Simulation summary

[HSE06 (relaxed in HSE06) + transition-state theory with r2SCAN prefactors] oxygen vacancy in amorphous mixed In–Ga oxide, metal ratio In:Ga = 1:1, 180-atom sample no. 7 (remark: a learned potential made the glass; not checked against measurements; corrected for the glass's own relaxation): activation energy of the defect's diffusivity (charge +2, 100 to 400 °C) = 1.23 eV, log10 of the diffusivity's Arrhenius prefactor in cm²/s (charge +2, 100 to 400 °C) = -3.0
[DD-PBE0 on HSE06 geometries] corundum (Al2O3), Al monovacancy neighboring C substituting for Al, charge -1, spin 1/2, about C1 symmetry, nucleus: Al with 6 O at 1.83 to 1.98 Å, 1.93 Å from the atom with the most spin (remark: the isotropic part lacks core polarization): isotropic ²⁷Al hyperfine coupling a = -18.0 MHz, axial ²⁷Al hyperfine coupling b (A∥ = a + 2b) = 1.47 MHz
[ωB97M-V//PBE0-D3(BJ)] gas-phase reaction W(OiPr)6 → W(OH)(OiPr)5 + propene (remark: not checked against measurements): reaction enthalpy at 298 K = 82.7 kJ/mol, Gibbs energy of reaction at 298 K and 1 bar = 20 kJ/mol, Gibbs energy of reaction at 500 K and 1 bar = -25 kJ/mol, Gibbs energy of reaction at 700 K and 1 bar = -69 kJ/mol
[CCSD(T)//ωB97X-D3(BJ)] gaseous Hf(OMe), name: methoxohafnium (remark: not checked against measurements): vertical ionization energy = 6.29 eV
[r2SCAN+rVV10//rev-vdW-DF2] the reaction CH3CH2OH* → CH3CHOH* + H* on Cu(111) (remark: not checked against measurements): reaction energy (each species adsorbed separately) = 0.78 eV
[r2SCAN] a-InZnO (In:Zn = 1:1), O atom (bonded to 2 In and 2 Zn; 3.71 Å from the defect) at an O vacancy (charge 0; the missing O was bonded to 2 In and 1 Zn; nearest metals In at 1.7 Å, Zn at 1.7 Å, In at 1.8 Å, Zn at 3.4 Å and Zn at 3.5 Å) (remark: such values missed their lab check; a learned potential made the glass): quadrupole coupling C_Q of ¹⁷O = -2.05 MHz, field-gradient asymmetry η = 0.26
[harmonic transition-state theory on r2SCAN+rVV10//rev-vdW-DF2] reaction star-C4* → CCC* + C* on Co/Si-terminated CoSi(100), star-C4: three bare carbon atoms around a fourth (remark: the same calculation in rev-vdW-DF2 missed its lab check on barriers; the surface itself rearranges; the slab's lower magnetic state isn't used): log10 of the backward rate constant in s⁻¹ (300 °C, per site at unit coverages) = 1.4
[optB88-vdW//rev-vdW-DF2] elementary step CH3CHC(O)CCHCHC* + O* → CH3CC(O)CCHCHC* + OH* on Ir(111) (remark: the same calculation in rev-vdW-DF2 missed its lab check): activation barrier from the separately adsorbed reactants = 1.35 eV